Computed values

Calculations on an O vacancy near the interface of GeO2 on Ge(001) (2.1 Å into the amorphous GeO2 from interface 1, total charge 0, reaction: Ge-Ge + H2O → Ge-OH + H-Ge) with HISS (remark: one path at one site in one model; r2SCAN's zero-point terms may not suit the hybrids; not checked against measurements) yield an E$_{TS}$ − E(site⁰) − E(H$_{2}$O, gas) of 2.03 eV.